a-InGaZnO4 obtained at a quenching rate of 3 K ps⁻¹, O atom (bonded to 2 In and 2 Zn; 3.09 Å from the defect) at an O vacancy (charge 0; the missing O was bonded to 2 In and 1 Ga; nearest metals Ga at 1.5 Å, In at 1.8 Å, In at 2.4 Å, Zn at 3.2 Å and Zn at 3.2 Å) / r2SCAN meta-GGA (remark: such values missed their lab check; a learned potential made the glass) / quadrupole coupling C_Q of ¹⁷O 2.52 MHz / field-gradient asymmetry η 0.17